DFT results

Crystal; Case; Method; Remark; ¹⁷O C_Q [MHz]
amorphous InGaZnO4 (cooled at 270 K/ps); "O atom (bonded to 2 In and 1 Ga; 3.92 Å from the defect) at an O vacancy holding one H (charge +1; as H on metal; the missing O was bonded to 2 In, 1 Ga and 1 Zn; nearest metals In at 2.0 Å, Zn at 2.2 Å, In at 2.8 Å, Ga at 3.3 Å and Ga at 3.5 Å)"; HSE06 on r2SCAN geometries; "such values missed their lab check; a learned potential made the glass; includes a lasting rearrangement of the glass"; 4.50